DFT results

BEEF-vdW on rescaled rev-vdW-DF2 geometries run on O in place of one Mo atom 4.6 Å below the Si-terminated hexagonal MoSi2(10-11) surface, O relaxes off the site (remark: the same calculation in rev-vdW-DF2 missed its lab check on pure metals) finished: O-for-Mo substitutional energy with μ(O) = E(H2O, gas) − E(H2, gas) and μ(Mo) = E(solid Mo) per atom = 3.45 eV
rev-vdW-DF2 run on one titanium atom incorporated on the niobium sublattice of NbSi2 at 0.7 Å below the silicon-terminated (10-12) face (remark: this method missed its lab check on pure metals) finished: E_sub (Ti replacing Nb, solid Ti and Nb as references) = -0.09 eV, energy of the impurity at this site relative to the same kind of site 4.1 Å deep (negative means more stable here) = -0.13 eV